Computed values

* In₃Ga₃AlSb₇ in P1, Al_In[0] center (site 1 of 3), 28-atom cell: r2SCAN mean outward shift of the defect site's first shell of neighbours -0.123 Å, largest shift of a host atom 0.138 Å
* CuMnSeTe in Cm: PBEsol density of states within about 0.4 eV of the Fermi level 0.521 states/eV per atom, largest spin moment on one atom 3.861 μB